[HSE06] herzenbergite (tin monosulfide), two-dimensional structure, 2 layers: E_vac − E_CBM = 3.1 eV [expt.: SnS (Pnma): electron affinity = 3.65 eV (single crystal, 300 K, XPS and IPES)]
[PBE] TiSnO4 (P2_1/c): volume = 11 A^3/atom
[PW91] face-centered cubic cobalt(001) surface, 8.8 Å film: work function Φ = 4.7 eV [expt.: Co (fcc, Fm-3m): work function = 5 eV]
[PBEsol] Sr2TaTiO6 (Fm-3m): DOS near EF (about ±0.4 eV) = 0.203 states/eV per atom, largest normal-mode wavenumber at the simulation cell's Brillouin-zone center = 817.7 cm-1
[PBE] Sc4AlInN6(010) surface (Pmmn), 9.4 Å film: E_vac − E_CBM = 2.3 eV
[PBE] CoCu(11-20) surface (P-6m2), 7.5 Å film: surface energy = 1.9 J/m^2
[PBEsol] hafnium trisulfide (HfS3), two-dimensional structure: lattice parameter along the a axis = 3.567 Å, unit-cell edge length b = 5.040 Å, average nearest-neighbor distance = 2.331 Å, thickness between the outermost atoms = 5.823 Å, Hf–neighbour distance averaged over the 8 closest atoms = 2.600 Å
[LAK] GeSb2SeTe3 (R3m), two-dimensional structure, 1 layer (remark: doubtful: it includes the strain energy of another functional's geometry): ΔHf = 0.0 eV/atom
[PBE] orthorhombic zinc silicon nitride(100) surface (Pna2_1), 13.1 Å film (remark: doubtful: it includes the strain energy of another functional's geometry): surface energy = 1.9 J/m^2
[optB88-vdW] ZrVC2 (R-3m): DOS near EF (about ±0.4 eV) = 0.430 states/eV per atom
[r2SCAN] Co6Ni2Si3Ge (Pm): crystal density = 8.100 g/cc, average nearest-neighbor distance = 2.310 Å, lattice parameter along the a axis = 4.895 Å, unit-cell edge length b = 3.729 Å, c-axis length = 7.054 Å, conventional unit cell angle β = 90.91 deg
[PBEsol] Pd4GeSi(100) surface (C2/m), 13.2 Å film: DOS near EF (about ±0.2 eV) = 0.279 states/eV per atom
[PBEsol] maldonite (Au2Bi), Sb-for-Bi substitution, 1 in 8: lattice parameter along the a axis = 7.930 Å, mean dopant-site bond length (CN = 16) = 3.314 Å, relative variation of the volume per atom = -0.361 %
[LDA] hcp zirconium(11-20) surface, 4.8 Å film: DOS near EF (about ±0.4 eV) = 1.663 states/eV per atom
[RPBE] cesium scandium molybdate (CsScMo2O8) (P-3m1): ΔHf = -2.4 eV/atom
[SevenNet-l3i5 (machine-learned potential)] Ge2SiCN4O2 (P1): incompressibility = 106 GPa